DFT results

## hafnium oxide HfO₂ [Pbcn, No. 60], compare: structure
LDA against the same structure relaxed again results
LDA energy relative to the lower-energy structure reported for its trial: 57 meV per atom

## OF₂ [Aea2, No. 41]
DFT (r2SCAN) results
volume per atom: 16 Å^3/atom

## gallium oxide Ga₃O₄ [C2/m, No. 12]
DFT (r2SCAN) results
shear modulus: 52 GPa
elastic modulus: 134 GPa

## PtScTe [P4/nmm], (001) surface
r²SCAN+rVV10 results
vacuum work function: 5.4 eV

## La3VO6 [Cmc21]
r²SCAN+U results
remark: without scattering by spins
r2SCAN+U phonon thermal conductivity in the a direction at 300 K from Boltzmann transport theory: 2.54 W/(m·K)
lattice thermal conductivity along the b axis at 300 K (BTE, r2SCAN+U): 2.13 W/(m·K)
c-axis lattice thermal conductivity at 300 K from the Boltzmann transport equation with r2SCAN+U: 3.36 W/(m·K)
largest eigenvalue of κ_lat (r2SCAN+U, phonon BTE, T = 300 K): 3.36 W/(m·K)
orientation-averaged κ_ph at 300 K with all elements monoisotopic (Boltzmann transport, r2SCAN with a Hubbard U correction): 2.68 W/(m·K)

## BiSb₂Te [R3m, No. 160]
r²SCAN+rVV10 results
density ρ: 7.75 g/cm3
signed distance to the hull of all other phases (positive above): 116 meV per atom
atomization energy per atom: 2.66 eV per atom
total DOS at the Fermi energy: 0.67 per eV per atom

## ordered Ga₀.₂Al₀.₈ [P3̄m1, No. 164]
DFT (r2SCAN) results
RMS Fermi velocity v_F,rms: 12.92 10⁵ m/s
plasma energy along the a direction: 10.08 eV
plasma energy along the b direction: 10.08 eV
plasma frequency along the c axis: 9.62 eV

## BaLaScZrO6 [C2/m]
DFT-LDA results
density ρ: 6.30 g/cm3
signed distance to the hull of all other phases (positive above): 30 meV per atom

## Ag₂CdSiTe₄ [I4̄2m, No. 121], temperature: 300
r²SCAN+rVV10 results
κ_ph ∥ c (300 K, BTE, r2SCAN): 0.64 W/(m·K)

## copper mercury oxide CuHg₃O₄ [C2/c, No. 15]
r²SCAN+U results
density ρ: 10.52 g/cm3
signed distance to the hull of all other phases (positive above): 59 meV per atom

## (001)-oriented Sr₂InSbO₆ surface [P2₁/c, No. 14]
DFT (r2SCAN) results
surface energy per unit area: 1.3 J m-2

## tantalum beryllium aluminum carbide Ta₃Be₂AlC [Fd3̄m, No. 227]
DFT (r2SCAN) results
bulk modulus K: 203 GPa

## Ga₄GeAs₃ [P4̄3m, No. 215]
DFT (r2SCAN) results
volume per atom: 23 Å^3/atom

## CuCdZnAlTe4 [Pc]
DFT (r2SCAN) results
density ρ: 5.49 g/cm3
signed distance to the hull of all other phases (positive above): 10 meV per atom
atomization energy per atom: 2.87 eV per atom

## Ti₃ON [Imm2, No. 44]
DFT (r2SCAN) results
shear modulus: 91 GPa
elastic modulus: 238 GPa

## PtB5P7O26 [P2]
hybrid DFT (HSE06) results
calculated min. direct gap: 4.04 eV